Simulation summary

Task: estimate the transition-state theory on rev-vdW-DF2//r²SCAN+rVV10 result for the reaction [C4H12NSi]* + Mo(PhEt)2 → [C4H12NSi]Mo(PhEt)* + PhEt (Mo(PhEt)2 = bis(ethylbenzene)molybdenum) at a full inhibitor layer of bis(dimethylamino)dimethylsilane (bound by SiMe2(NMe2)2 + H* → SiC4H12N* + C2H7N; 2.1 per nm²), less one molecule per cell, on amorphous SiO<sub>2</sub> with 4.1×10¹⁴ OH/cm² (cell footprint 1.45 nm², gas pressure set to 10 Pa) (remark: not checked against measurements; a lower path may exist; from a constrained structure, not a true saddle; one patch of a glass that a learned potential made; the reference layer relaxed to a lower form; the slab has a lower form; with estimated vibrations).
Answer: log10(net TOF / s⁻¹) at 150 °C, without competing reactions -23.2, log10(net TOF / s⁻¹) at 250 °C, without competing reactions -19.1 and log10(net TOF / s⁻¹) at 350 °C, without competing reactions -16.3

Q: What does ωB97M-V//ωB97X-D3(BJ) give for the gas-phase dissociative ionization e⁻ + RuCp(allyl) → RuCp⁺ + allyl + 2 e⁻ (remark: not checked against measurements)?
A: The E<sub>th</sub> (thermochemical, 0 K) is 9.53 eV.

Q: What does LAK on r²SCAN geometries give for an O vacancy (charge +1; the missing O was bonded to 1 Ga and 2 Zn; nearest metals Ga at 1.8 Å, Zn at 2.1 Å, Zn at 2.1 Å, Zn at 3.2 Å and Zn at 3.5 Å) in amorphous InGaZnO<sub>4</sub> cooled from the melt at 3 K/ps (remark: not checked against measurements; a learned potential made the glass; this form is never the stable one in HSE06)?
A: The standard deviation of the full EPR spectrum due to In, Ga and H hyperfine splittings is 93.8 mT, the rms width of the whole ESR spectrum from In, Ga and H hyperfine coupling with the dominant nucleus omitted is 9.1 mT and the spin delocalization (participation ratio, fraction of the ~170-atom cell) is 0.035.

Task: estimate the r²SCAN+rVV10 result for the reaction O-[C4H12NSi]* + Hf(NMe2)4 → O-Hf(NMe2)3* + [C4H12NSi]NMe2 (Hf(NMe2)4 = tetrakis(dimethylamido)hafnium) at a full inhibitor layer of bis(dimethylamino)dimethylsilane (bound by SiMe2(NMe2)2 + H* → SiC4H12N* + C2H7N; 1.8 per nm²) on amorphous Al<sub>2</sub>O<sub>3</sub> with 7.2×10¹⁴ OH/cm² (1.11 nm² periodic slab model) (remark: not checked against measurements; one patch of a glass that a learned potential made; the slab has a lower form).
Answer: ΔE, separated reactants → adsorbed products 0.63 eV and reaction energy including product desorption, relative to the separated reactants -0.36 eV

Q: What does rev-vdW-DF2//r²SCAN+rVV10 give for the reaction O-H* + HfCp(NMe2)3 → O-Hf(C5H5)(NMe2)2* + HNMe2 (HfCp(NMe2)3 = (cyclopentadienyl)tris(dimethylamido)hafnium) on amorphous TiO<sub>2</sub> with 4.1×10¹⁴ OH/cm² (1.46 nm² periodic slab model) (remark: not checked against measurements; one patch of a glass that a learned potential made)?
A: The ΔE, separated reactants → adsorbed products is -2.91 eV, the reaction energy including product desorption, relative to the separated reactants is -1.56 eV and the by-product desorption energy is 1.35 eV.

Task: estimate the RPBE//rev-vdW-DF2 result for the reaction Rh(C2H4)2Cp(g) + 5/4 (CH3)3CNH2(g) → Rh(s) + 51/8 C2H4(g) + 5/4 HCN(g) (remark: this method missed its lab check, putting depositions too far uphill).
Answer: ΔE<sub>el</sub> for the reaction 3.95 eV, reaction free energy at 200 °C with each gas at 1 bar -0.73 eV, reaction free energy at 300 °C with each gas at 1 bar -1.60 eV and reaction free energy at 400 °C with each gas at 1 bar -2.46 eV

Q: What does r²SCAN ΔSCF on r²SCAN+rVV10 geometries give for an N atom (in C3H8N; bonded to 2 C, and to Si of the surface) of the adsorbed product of the step Hf(NEtMe)4 → Hf(NEtMe)3* + NEtMe* on bare Si(100), with buckled dimers (p(2×2)) (coverage 0.85 per nm²) (remark: its lab check passed, but had no case like this; the product may have lower forms)?
A: The N 1s XPS peak position on a binding-energy scale zeroed at the adsorbate-free surface's vacuum level and calibrated with one measured line is 403.02 eV.

Q: What does RPBE//rev-vdW-DF2 give for the (201) surface of PdAl (P213) (outer planes as cut: Al/Al/Pd/Pd at depths of 0.0/0.3/0.5/0.7 Å) (remark: not checked against measurements)?
A: The surface formation energy is 1.64 J m⁻².

Task: estimate the DLPNO-CCSD(T)/CBS//B3LYP-D4 plus ωB97M-V/SMD solvation result for the aqueous reaction HF + Si(OH)2(NHSiH3)(CH2SiH3) → SiH3(NH2) + SiF(OH)2(CH2SiH3) (undissociated molecules at 1 mol/L in pure water, no explicit solvent) (remark: checked against only a few measurements; the continuum hydrates HF too weakly).
Answer: Gibbs free energy of reaction at 25 °C -75.4 kJ mol⁻¹

Task: estimate the optB88-vdW on rev-vdW-DF2 geometries result for an ordered monolayer of the thiol C4H10S (R-SH → RS* + ½ H2, R = butyl) on bare (110)-oriented tungsten surface (molecular coverage 3.54 nm⁻², 1 per periodic cell) (remark: not checked against measurements).
Answer: energy of reaction per attached molecule starting from the unfunctionalised substrate and the gas (negative if downhill) -2.71 eV

Task: estimate the RPBE result for a 6-atom Rh cluster on bare TiN(100) (unreacted with the surface) (remark: the same calculation in r2SCAN+rVV10 missed its lab check; a larger cell may hold a lower, longer shape).
Answer: energy of the heaped or upright form less the flat-lying form -0.73 eV

Task: estimate the DFT-PBEsol result for Zr migration by the vacancy mechanism in hcp Ru (P63/mmc) (path: the lowest for long-range travel, on Ru's site, paired with a vacancy of Ru).
Answer: E<sub>m</sub> 2.66 eV